DFT results

With r2SCAN, for the best-conducting or the mean polarisation, we obtain for Mg5Ga6 (Cmmm) (remark: above a zero of ε1 at 2.53 eV that is too damped to count) an Epl of the lowest plasmon mode (best-conducting or average polarization) of 13.23 eV.

Calculations on β-Sn (I41/amd) with r2SCAN, for the best-conducting or the mean polarisation yield an Epl of the lowest plasmon mode (best-conducting or average polarization) of 13.69 eV.

Calculations on La4ZnTe3 (Cmmm) with r2SCAN, for the best-conducting or the mean polarisation (remark: above a zero of ε1 at 0.79 eV that is too damped to count) yield an Epl of the lowest plasmon mode (best-conducting or average polarization) of 10.81 eV.

With r2SCAN, for the best-conducting or the mean polarisation, we obtain for Zr4N (Cmce) (remark: above a zero of ε1 at 0.28 eV that is too damped to count) an Epl of the lowest plasmon mode (best-conducting or average polarization) of 16.36 eV.

Calculations on HgSb2 (I4122) with r2SCAN+rVV10, for the best-conducting or the mean polarisation (remark: above a zero of ε1 at 0.22 eV that is too damped to count) yield an Epl of the lowest plasmon mode (best-conducting or average polarization) of 13.30 eV.

Calculations on Ta3NbC (C2/m) with r2SCAN, for the best-conducting or the mean polarisation (remark: above a zero of ε1 at 2.94 eV that is too damped to count) yield an Epl of the lowest plasmon mode (best-conducting or average polarization) of 22.02 eV.

Calculations on ZrTaN2 (P4/mmm) with r2SCAN, for the best-conducting or the mean polarisation yield an Epl of the lowest plasmon mode (best-conducting or average polarization) of 3.92 eV.

Calculations on Zr4CuAl (P-6m2) with r2SCAN, for the best-conducting or the mean polarisation (remark: above a zero of ε1 at 0.43 eV that is too damped to count) yield an Epl of the lowest plasmon mode (best-conducting or average polarization) of 14.99 eV.

Calculations on Ni2AlP (P21/c) with r2SCAN, for the best-conducting or the mean polarisation (remark: above a zero of ε1 at 1.07 eV that is too damped to count) yield an Epl of the lowest plasmon mode (best-conducting or average polarization) of 20.61 eV.

With r2SCAN+rVV10, for the best-conducting or the mean polarisation, we obtain for La2SnO2 (I4/mmm) an Epl of the lowest plasmon mode (best-conducting or average polarization) of 2.02 eV.

Calculations on YNiAl2 (Cmcm) with r2SCAN, for the best-conducting or the mean polarisation (remark: above a zero of ε1 at 1.04 eV that is too damped to count) yield an Epl of the lowest plasmon mode (best-conducting or average polarization) of 14.74 eV.

With r2SCAN, for the best-conducting or the mean polarisation, we obtain for gupeiite (Fe3Si) (remark: above a zero of ε1 at 1.23 eV that is too damped to count) an Epl of the lowest plasmon mode (best-conducting or average polarization) of 21.32 eV.

With PBEsol, for the best-conducting or the mean polarisation, we obtain for Ni2GaS3 (Cc) (wavelength: 633, thickness: 10) (remark: above a zero of ε1 at 2.21 eV that is too damped to count) an Epl of the lowest plasmon mode (best-conducting or average polarization) of 20.97 eV.

Calculations on Ba4Sn2Bi5 (I4/mmm) with r2SCAN, for the best-conducting or the mean polarisation (remark: above a zero of ε1 at 3.32 eV that is too damped to count) yield an Epl of the lowest plasmon mode (best-conducting or average polarization) of 9.66 eV.

Calculations on CaCr4C4 (I4/m) with r2SCAN, for the best-conducting or the mean polarisation (remark: above a zero of ε1 at 0.32 eV that is too damped to count) yield an Epl of the lowest plasmon mode (best-conducting or average polarization) of 15.65 eV.

Calculations on LaTlSn2 (P4/mmm) with r2SCAN+rVV10, for the best-conducting or the mean polarisation yield an Epl of the lowest plasmon mode (best-conducting or average polarization) of 11.97 eV.